DFT-PBEsol gives F6KRh in R-3 an average volume per atom of 15 Å³ per atom.